Simulation summary

compound	space group	theory	calculated band gap [eV]
TiMo$_3$Al$_8$	Pm, no. 6	r2SCAN	0.0